First-principles data

Within a learned potential, Reuss's bound at 300 K, on a structure that the potential relaxed and DFT didn't, AlRhSb2O8 in Imm2 is found to have a Reuss-averaged bulk modulus BR at 300 K (ML potential) of 226.8 GPa. Within r2SCAN, CsSrHTe in P-6m2 is found to have a volume per atom of 34.8 Å³/atom.